Simulation summary

SrMgCoN2(20-1) (space group C2/m) by r2SCAN => surface energy γ 0.62 J/m²
Ag3SnTe3 (space group R-3), (0001) surface by r2SCAN => surface energy γ 0.25 J/m²
Sr2OsTaO6 (space group C2/m), (001) surface by r2SCAN => surface energy γ 1.39 J/m²
K2Cd3SnP4(31-1) (space group Cm) by r2SCAN => surface energy γ 0.36 J/m²